First-principles data

r²SCAN gives an O atom (bonded to 1 In, 1 Ga and 1 Zn; 3.07 Å from the defect) at an O vacancy holding one H (charge +1; as H on metal; the missing O was bonded to 2 In and 1 Zn; nearest metals In at 2.0 Å, In at 2.2 Å, Zn at 2.6 Å, Ga at 3.4 Å and Ga at 3.6 Å) in glassy InGaZnO₄ (remark: not checked against measurements; a learned potential made the glass; includes a lasting rearrangement of the glass; without the cell's charged background, about 0.2 eV higher per unit of positive charge; with the core hole its sign may differ) a ΔE_B(O 1s, initial state) with respect to the pristine-film O average of -0.24 eV and an initial-state O 1s core-level binding energy shift relative to the same atom in the defect-free structure of 0.25 eV.